DFT results

crystal & case & theory & remark & Fermi level, counted upwards from the conduction band minimum, at which the ion takes two electrons and parts into a neutral O vacancy and a distant ion (charge +1) [eV] \\
\hline
chlorine substituting for oxygen in amorphous InGaZnO$_4$ generated with a cooling rate of 3 K/ps & O site with d(O–Ga) = 1.84 Å and d(O–In) = 2.06, 2.12 Å in the defect-free cell & DFT-HSE06 & a learned potential made the glass; not checked against measurements; one site in one model & 0.27 \\